First-principles data

compound & case & theory & remark & integrated IR absorption intensity per cell, polarised along the surface normal [km/mol] \\
\hline
α-cristobalite SiO$_2$(101) surface with 4.9 single silanol groups per nm² & band of the O-H stretch of weakly hydrogen-bonded OH bonded to Si (the highest in wavenumber of 3 such; one mode per cell) at the reacting site after the step Hf-O-H* + HfCl4 → Hf-O-HfCl3* + HCl (earlier: HfCl4 binds at O-H and loses Cl as HCl, then H2O replaces the grafted group's Cl with OH, releasing HCl (three times)), 1.6 nm² cell & r²SCAN+rVV10 & not checked against measurements; the product may have lower forms & 12 \\